We ran the RPA on the volume (on PBEsol's orbitals) on RaBaPo2 (R-3m) and found that its RPA atomic volume is 46.64 Å³/atom.